Simulation summary

crystal & symmetry & system & theory & remark & result \\
\hline
PCl$_2$⁺ + F + 2e⁻ channel in electron ionization of gaseous PFCl$_2$ & - & - & PBE0-D3(BJ)//ωB97X-D3(BJ) & not checked against measurements & thermochemical threshold energy at 0 K 13.52 eV \\
amorphous oxide with a metal composition of In:Ga:Zn = 1:1:2 & - & O atom (bonded to 2 In and 2 Zn; 3.16 Å from the defect) at interstitial H (charge -1; as H on metal; nearest metals Zn at 1.7 Å, Zn at 1.9 Å, In at 2.2 Å, Zn at 2.7 Å and Ga at 3.5 Å) & LAK on r²SCAN geometries & such values missed their lab check; a learned potential made the glass; usually not the lowest form at this charge & quadrupole coupling C_Q of ¹⁷O 1.88 MHz \\
cubic Rh (rhodium) & Fm$\bar{3}$m & Si dissolved & RPBE on r²SCAN geometries & the same calculation in r2SCAN missed its lab check on differences between solutes & equilibrium activation energy of diffusion by vacancies, from its most stable site 2.63 eV \\
bare AlN(10-10) & - & Si atom (bonded to 2 N and 2 C) of intact adsorbed SiMe2(NMe2)2, coverage 1.08 per nm² & PBEsol ΔSCF on r²SCAN+rVV10 geometries & not checked against measurements; at best metastable, as a reacted form is lower & core-level Si 2p3/2 binding-energy shift (relative to Si bonded to 2 N and 2 C in gaseous SiMe2(NMe2)2) 1.51 eV \\
the reaction Al(CH3CH(CH2)CH3)I* → Al(CH3CH(CH2)CH3)* + I* on Al-terminated Al3Ta(110) & - & - & optB88-vdW//rev-vdW-DF2 & this method puts whole depositions too far uphill & reaction energy (each species adsorbed separately) 0.32 eV \\
Y-doped wurtzite GaN with Y on 8.33% of cation sites & - & (0001) film, 0% biaxial strain, one Ga$_{44}$Y$_4$N$_{48}$ SQS, single-domain & DFT-r2SCAN & not checked against measurements & elastic constant C11 319 GPa; elastic constant C12 132 GPa; elastic constant C13 106 GPa; elastic constant C33 329 GPa; elastic constant C44 87 GPa \\
monoclinic HfO2 & P21/c & interstitial Ru, charge +2, spin 1, about Ci symmetry, nucleus: Ru with 4 O at 2.00 Å and 2 Hf at 2.56 to 2.57 Å, part of the defect and with the most spin & DD-PBE0 on HSE06 geometries & not checked against measurements; the ground state is unsure & quadrupole coupling eQVzz/h of ¹⁰¹Ru 206 MHz \\
antiparallel-stacked HfS$_2$ bilayer (interlayer sliding, AbC AcB → AbC BaC) & - & biaxially strained by -4%, stacking written from the bottom layer up, anion sites capitalized & rev-vdW-DF2 & not checked against measurements; sensitive to the choice of valence shells & energy of a shear domain wall (Frenkel-Kontorova model) 0.681 eV/nm; energy of a tensile domain wall (Frenkel-Kontorova model) 1.104 eV/nm; width of a tensile domain wall (Frenkel-Kontorova model) 7.97 nm \\
gas-phase silyl group transfer between RhH(CO)$_4$ and SiH$_4$ producing Rh(SiH$_3$)(CO)$_4$ and H$_2$ & - & - & PW6B95-D3(BJ)//ωB97X-D3(BJ) & not checked against measurements & reaction enthalpy at 298 K -31.7 kJ/mol \\
gaseous MoCp2(OH)2⁻ & - & quartet, rearranged, anion of: bis(cyclopentadienyl)dihydroxomolybdenum & B2GP-PLYP-D3(BJ)//ωB97X-D3(BJ) & a ground state's spin is unsure & electronic energy of the doublet relative to the quartet -0.12 eV \\
alpha-quartz silica & - & Al$_\text{Si}$–N$_\text{O}$, charge +1, spin 1/2, about C1 symmetry, nucleus: O with 1 Si at 1.59 Å and 1 Al at 1.69 Å, 2.61 Å from the atom with the most spin & r²SCAN on HSE06 geometries & in a test radical the isotropic part was over 25% off the all-electron value & isotropic ¹⁷O hyperfine coupling a -12.1 MHz; axial ¹⁷O hyperfine coupling b (A∥ = a + 2b) -2.53 MHz \\
amorphous Ga-Zn oxide (Ga:Zn = 5:1) & - & O atom (bonded to 1 Ga and 2 Zn; 3.29 Å from the defect) at an O vacancy holding one H (charge +1; as H on metal; the missing O was bonded to 2 Ga and 1 Zn; nearest metals Ga at 1.9 Å, Ga at 2.0 Å, Ga at 3.2 Å, Ga at 3.3 Å and Zn at 3.5 Å) & DFT-r2SCAN & such values missed their lab check; a learned potential made the glass; the sign means little, as η is near 1 & quadrupole coupling C_Q of ¹⁷O -5.40 MHz; field-gradient asymmetry η 0.95 \\
organosilicate glass (SiCOH) with CH2 as a quarter of its bridges (modelled as Si32C16O48H32) & - & reaction Si-O + H2O → Si-OH + H-O of one molecule with one Si-O bond, lowest found in a search over such bonds & r²SCAN+rVV10 & this method missed its lab check on reaction energies; the glass is a bond-switching model & reaction energy (from the free gas and the empty glass, negative if favourable) -0.44 eV \\
β-Si3N4(10-10) with 4.5 NH2 and 4.5 NH per nm² & - & reaction N-H* + HfCl4 → N-HfCl3* + HCl (first ligand exchange), 1.32 nm² cell & RPBE//r²SCAN+rVV10 & not checked against measurements & adsorption energy before reaction (negative if bound) -0.81 eV; reaction energy (from the separated reactants to the separated products) 0.41 eV; reaction energy (from the separated reactants to the separated products, at the best site found) 0.30 eV; reaction energy (from the separated reactants to the adsorbed products, before desorption) -0.47 eV; desorption energy of the gaseous product 0.88 eV \\
monoclinic ordered Hf$_{0.5}$Zr$_{0.5}$O$_2$ & Pc & C$_\text{O}$ center, polar orthorhombic phase, Hf and Zr in alternate (001) planes, charge +3, spin 1/2, on the O site with 2 Hf and 2 Zr at a mean 2.19 Å, about C1 symmetry, nucleus: C with 2 O at 1.38 to 1.39 Å, 1 Hf at 2.26 Å and 2 Zr at 2.32 to 2.74 Å, part of the defect and with the most spin & r²SCAN on HSE06 geometries & - & net spin on the atom (in its Voronoi cell) 0.558 electrons \\
B-substituted Al$_{0.67}$Sc$_{0.33}$N in the layered hexagonal phase, kept flat, with B at 8.33% cation-site occupancy & - & wz (0001) in-plane lattice, ε$_∥$ = 0%, 1 SQS, Al$_{28}$Sc$_{16}$B$_4$N$_{48}$ & r²SCAN+rVV10 & - & volume per cation site 20.99 Å³; c/a ratio 1.418; mean in-plane stress (positive if tensile) -12.5 GPa \\
CH$_3$CH(CH$_3$)NH$_2$_ads → CH$_3$CH(CH$_3$)NH_ads + H_ads on aluminum-terminated theta-phase CuAl$_2$(001) & - & - & RPBE//rev-vdW-DF2 & - & activation barrier from the adsorbed reactant 0.98 eV; energy of the transition state relative to the gas-phase reactant 0.45 eV \\
hydrogen-covered silicon (001)-2×1 surface with a single subsurface gallium atom immediately under the reacting site & - & reaction H* + H* → H2(g) (recombinative desorption) at neighbouring atoms of two dimers in one row (Si-H and Si-H), slab model with a 2.36 nm² lateral cell & r²SCAN+rVV10 & this method missed its lab check on barriers & activation barrier 2.01 eV; reverse barrier (from the adsorbed products) 0.54 eV \\
the reaction CH2NCH2* → CH2NCH* + H* on Si-terminated tetragonal WSi2(112) & - & - & harmonic transition-state theory on rev-vdW-DF2 & this method missed its lab check on barriers & log10 of the forward rate constant in s⁻¹ (200 °C) 2.3; log10 of the forward rate constant in s⁻¹ (300 °C) 4.2; log10 of the forward rate constant in s⁻¹ (400 °C) 5.5; log10 of the backward rate constant in s⁻¹ (300 °C, per site at unit coverages) 5.7 \\
gaseous Zn(SH)2 & - & name: bis(sulfanyl)zinc & binary-encounter-Bethe (BEB) theory on Hartree-Fock orbitals with an ωB97M-V threshold & not checked against measurements & peak total electron-impact ionization cross section 10.8 Å²; electron energy at the peak of the ionization cross section 64 eV \\
monoclinic zirconia & - & Ga$_\text{Zr}$ center, charge -1, atom: Zr with 7 O at 2.06 to 2.30 Å, 3.5 Å from the defect & r²SCAN ΔSCF & such values missed their lab check, which had only other elements & core-level Zr 3d binding-energy shift (relative to the perfect crystal) -0.36 eV; initial-state part of the Zr 3d shift (relative to the perfect crystal) -0.36 eV; final-state (screening) part of the Zr 3d shift (relative to the perfect crystal) 0.00 eV \\
amorphous In-Ga-Zn oxide (In:Ga:Zn = 3:1:2) & - & In atom (neighbours O at 2.08, 2.16, 2.16 and 2.29 Å; H at 1.79 Å; nearest metal In at 2.99 Å; 1.79 Å from the defect) at interstitial H (charge -1; as H on metal; nearest metals In at 1.8 Å, In at 2.1 Å, Zn at 2.6 Å, Ga at 3.1 Å and In at 3.2 Å) & LAK ΔSCF on r²SCAN geometries & not checked against measurements; a learned potential made the glass; usually not the lowest form at this charge; without the cell's charged background, about 0.2 eV higher per unit of positive charge & core-level In 3d binding-energy shift (relative to its element's mean in the defect-free film) 0.08 eV \\
reaction MoCp2Cl2* + Si(CH3)3* → MoCp2Cl* + SiCl(CH3)3* on Mo(110) & - & - & optB88-vdW//rev-vdW-DF2 & this method puts whole depositions too far uphill & reaction energy (each species adsorbed separately) -1.65 eV \\
single In vacancy in a freestanding InSe monolayer & - & - & dielectric-dependent range-separated hybrid r²SCAN & such values missed their lab check & transition level above valence band (+1/-1) 1.27 eV; transition level below conduction band (+1/-1) 1.91 eV; transition level relative to the vacuum level (+1/-1) -5.67 eV \\
β-nickel diarsenide & - & r2SCAN-relaxed structure, c < a < b & r²SCAN + SOC + Boltzmann transport with a constant relaxation time & the same calculation in r2SCAN missed its lab check on Hall coefficients for a constant mean free path; the mean Hall coefficient's sign depends on the scattering that is assumed & ordinary weak-field Hall coefficient at 295 K (negative if electron-like) (field along a) 2.42 ×10⁻¹⁰ m³/C; ordinary weak-field Hall coefficient at 295 K (negative if electron-like) (field along b) 1.03 ×10⁻¹⁰ m³/C; ordinary weak-field Hall coefficient at 295 K (negative if electron-like) (field along c) -3.19 ×10⁻¹⁰ m³/C; ordinary weak-field Hall coefficient at 295 K (negative if electron-like) (averaged over directions) 0.087 ×10⁻¹⁰ m³/C \\
an S vacancy with added 2 F near the interface of amorphous SiO2 on monolayer MoS2 & - & 1.5 Å into the monolayer MoS2 from interface 1 & r²SCAN+rVV10 & one site in one model; a nearby site is lower; a lower state of another sort isn't counted; includes a wider rearrangement of the stack; not checked against measurements & binding energy (positive if bound) relative to 2 free F atoms (charge -2 before and after) 8.14 eV \\
2H-MoS$_2$ (space group P63/mmc) with P replacing 2.08% of the S atoms (7.7×10²⁰ cm⁻³) & - & bulk layered material, ordered neutral dopants, lattice constants fixed at pristine r2SCAN+rVV10 values, SOC neglected & LAK on r²SCAN+rVV10 geometries & not checked against measurements & band velocity relative to the undoped band's (corrected for the array's band folding, at the Fermi surface) 0.96; spectral weight kept by the unfolded band (at the Fermi surface) 84 %; share of the band on P (at the Fermi surface) 5.9 %; share of the band on the replaced atom before doping (at the Fermi surface) 0.6 % \\
monoclinic CuAl intermetallic & C2/m & Al$_\text{i}$ center, most favourable hollow-site position identified, excluding dumbbell configurations, for the cell choice with β = 125° & PBEsol + dilute-defect thermodynamics & not checked against measurements & effective (Arrhenius) formation energy at 300 °C (stoichiometric crystal) 1.55 eV; effective (Arrhenius) formation energy at 300 °C (0.2 at.% excess Al) 1.26 eV; effective (Arrhenius) formation energy at 300 °C (0.2 at.% excess Cu) 1.76 eV \\
BPSG (Si$_{28}$B$_6$P$_4$O$_{75}$ model, Si:B:P = 14:3:2) & - & reaction P-O + H2 → P-H + H-O of one molecule with one P-O bond, attack on P with 4 O ligands, at one bond of length 1.56 Å selected for a low TS, leaving O attached to 1 P and 1 Si at 152° relative to the bond & r²SCAN on r²SCAN+rVV10 geometries & the same calculation in r2SCAN+rVV10 missed its lab check on reaction energies; the glass is a bond-switching model; other bonds change too & reaction energy (from the free gas and the empty glass, negative if favourable) 0.60 eV \\
cubic Al (aluminum) & Fm$\bar{3}$m & F-H complex (off-center substitutional F at the Al site, interstitial H), supercell of 108 sites, d(F–H) = 2.19 Å, 2 host neighbors in common, CN(F–Al) = 3, CN(H–Al) = 4 & DFT-r2SCAN & - & shortest H-Al distance 1.81 Å \\
aqueous conversion of [CdF3(H2O)2]⁻ (distorted trigonal bipyramidal, singlet) to [CdF3(H2O)]⁻ (tetrahedral, singlet) & - & balancing H2O in the liquid state & ωB97M-V/SMD//B3LYP-D4 with no outer waters & not checked against measurements & standard Gibbs energy change at 25 °C -1.7 kJ/mol \\
amorphous oxide with a metal composition of In:Ga:Zn = 1:3:6 & - & Zn atom (neighbours O at 1.85, 1.90 and 1.99 Å; nearest metal Zn at 2.95 Å; 2.43 Å from the defect) at an O vacancy (charge +1; the missing O was bonded to 1 In, 1 Ga and 1 Zn; nearest metals In at 2.1 Å, Ga at 2.2 Å, Zn at 2.4 Å, Zn at 3.2 Å and Ga at 3.2 Å) & LAK on r²SCAN geometries & a learned potential made the glass; it may ionize in a larger cell; this form is never the stable one in HSE06 & net s spin on the atom (in its PAW sphere) 0.002 electrons; net p spin on the atom (in its PAW sphere) 0.005 electrons; net d spin on the atom (in its PAW sphere) 0.008 electrons \\